First-principles data

tetragonal Rh$_{3}$SnB (I4/mcm)
functional: DFT (r2SCAN)
reflectivity for light of wavelength 450 nm: 46 %
reflectivity for light of wavelength 550 nm: 50 %
reflectivity for light of wavelength 633 nm: 54 %
reflectivity for light of wavelength 650 nm: 55 %

L12 TiPd$_{3}$
functional: DFT (r2SCAN)
ratio of absorption cross-section to particle volume for a small sphere suspended in water at wavelengths of 400 to 700 nm: 8.1 μm²/μm³
ratio of absorption cross-section to particle volume for a small sphere suspended in water at wavelengths of 700 to 1350 nm: 1.8 μm²/μm³

KAgCl2 (P21/c)
functional: r2SCAN+rVV10
energy above the ground-state hull: 16 meV atom⁻¹
atomisation energy per atom: 3.14 eV atom⁻¹
D$_{calc}$: 3.54 g cm⁻³

Sn2AsSe4 (Cc)
functional: r2SCAN+rVV10
Sn 5s PDOS per atom integrated over occupied states: 1.7
centroid of the occupied Sn 5s PDOS (E$_{F}$ = 0): -6.34 eV
Sn 5p PDOS per atom integrated over occupied states: 1.8
As 4s PDOS per atom integrated over occupied states: 1.9
centroid of the occupied As 4s PDOS (E$_{F}$ = 0): -10.87 eV
As 4p PDOS per atom integrated over occupied states: 2.8

triclinic C$_{8}$H$_{8}$EuNO$_{9}$ (P-1)
functional: hybrid DFT (HSE06)
computed band gap: 2.71 eV

orthorhombic FrZnCmSe$_{3}$ (Cmcm)
functional: r2SCAN+rVV10
volume: 31.3 A^3/atom

orthorhombic Cs$_{3}$SI (Pnma)
functional: r2SCAN+rVV10
minimum cesium–sulfur bond distance d$_{min}$: 3.26 angstrom
minimum cesium–iodine bond distance d$_{min}$: 3.80 angstrom

Tb3CuSnSe7 (P63)
functional: DFT (r2SCAN)
mean Tb Bader volume: 17.3 Å3
mean Cu Bader volume: 15.0 Å3
mean Sn Bader volume: 18.6 Å3
mean Se Bader volume: 29.7 Å3